DFT results

With r2SCAN with HSE06 band edges, we obtain for the molybdenum interstitial in ferroelectric LiTaO3 (R3c, #161) (remark: a lower state may be missing; a further charge may be stable) a lowest stable charge state of 0.00 e.